Simulation summary

β-Si₃N₄(0001) with 6.0 NH₂/nm² and 6.0 NH/nm², band of the bend of NH bonded to two Si (the highest in wavenumber of 4 such; one mode per cell) at the reacting site before the step N-HfCl3* + NH3 → N-HfCl2(NH2)* + HCl (earlier: HfCl4 binds at N-H and loses Cl as HCl), cell area 1.5 nm² by r²SCAN+rVV10 (remark: such values missed their lab check in r2SCAN+rVV10) -> harmonic frequency 1213 cm⁻¹, harmonic wavenumber with deuterium substituted for hydrogen 1003 cm⁻¹
Si(111):H with one H on every atop site, band of the rock of CH3 bonded to Si (mixed with the antisymmetric Si-C stretch of CH3 bonded to Si; the 2nd highest in wavenumber of 3 such; 2 modes per cell) at the reacting site after the step Si-H* + SiMe3(NMe2) → Si-SiMe3* + HNMe2, cell area 1.2 nm² by r²SCAN+rVV10 (remark: the product may have lower forms) -> intensity-weighted band centre (harmonic) 745 cm⁻¹
amorphous SiO₂ with a surface OH density of 4.1 nm⁻², band of the Si-O stretch of OH bonded to Si (mixed with the motion of the slab's own bonds; the higher in wavenumber of 2 such; one mode per cell) at the reacting site before the step O-H* + SiPh(OMe)3 → O-SiPh(OMe)2* + MeOH, cell area 1.5 nm² by DFT (PBEsol) (remark: such values missed their lab check in r2SCAN+rVV10; one small patch, and a learned potential made the glass) -> harmonic frequency 944 cm⁻¹
H-terminated Ge(100)-(2×1) (one H per dimer atom), band of the Ge-H stretch of GeH bonded to three Ge (one mode per cell) at the reacting site after the step Ge-H* + HfCl4 → Ge-HfCl3* + HCl, cell area 1.3 nm² by r²SCAN+rVV10 (remark: the product may have lower forms) -> harmonic frequency 2040 cm⁻¹, fundamental frequency in the Morse oscillator model 1959 cm⁻¹, harmonic wavenumber with deuterium substituted for hydrogen 1453 cm⁻¹